Crystal	Symmetry	Functional	Elastic tensor component C44 [GPa]	Isotropic Poisson ratio (VRH)	Polycrystalline longitudinal elastic wave velocity vl [km s⁻¹]	vt (polycrystal) [km s⁻¹]	θD^el [K]
In1 N4 Sc2 Y1	I-4m2	MACE-MPA-0 (machine-learned potential)	131.3	0.223	7.793	4.653	657.0